Simulation summary

compound, space group, system, functional, remark, highest-frequency Γ mode without LO–TO splitting [cm^-1]
SrCaZrPbO6, R3, "ε_[1-100] = +1.6%, uniaxial", PBEsol, without LO-TO splitting, 686
WAlO4, Cmmm, "ε_[001] = -3%, uniaxial", PET-OMat-S (machine-learned potential), doubtful: it relaxed to a cell whose proportions differ from the given one's by over 8%; without LO-TO splitting, 834